Calculations on Zr$_4$TaNbN$_6$ (space group P$\bar{6}$2m) with r2SCAN yield a bulk modulus K of 239 GPa. With r2SCAN, we obtain for CoAlB (space group C2/m) a magnetization M of 0.12 μB/atom. With r2SCAN, we obtain for Cs$_2$BeMoO$_4$ (space group F$\bar{4}$3m) a volume of 17.4 Å3/atom. With r²SCAN+rVV10, we obtain for CuGa$_2$RhS$_5$ (space group Pm) a volume of 18.6 Å3/atom. Calculations on NbCrGe (space group P4/nmm) with r2SCAN yield a lowest zone-center optical phonon frequency of 85 cm-1 and a frequency of the highest optical mode at q = 0 neglecting LO–TO splitting of 293 cm-1. With r2SCAN, we obtain for Mg$_4$Fe$_4$Co$_2$AlGe$_6$ (space group Cmm2) a volume of 16.1 Å3/atom. With r2SCAN, we obtain for the (112) facet of HfTi$_{10}$MnB$_{24}$ (space group Cmmm) a surface formation energy of 3.22 J m-2. With r²SCAN+rVV10, we obtain for PtVSbS$_6$ (space group P$\bar{1}$) a ρ$_{calc}$ of 5.04 g/cm³, a decomposition energy (negative if stable) of 42 meV/atom and an energy of cohesion of 4.14 eV atom⁻¹. With r2SCAN, we obtain for CuMg2AlTe4 (space group I-4) a bulk modulus K of 45 GPa. Calculations on In2Ta2O5 (space group Cmcm) with r2SCAN yield a volume of 16.9 Å3/atom. Calculations on Ni$_3$Pt$_4$ (space group I4/mmm) (compare: mixture) with LDA against the same mixture relaxed again yield a formation energy with respect to competing phases (LDA) of 1 meV/atom. With r²SCAN+rVV10, we obtain for Al2MoO6 (space group P21/c) a volume of 9.9 Å3/atom.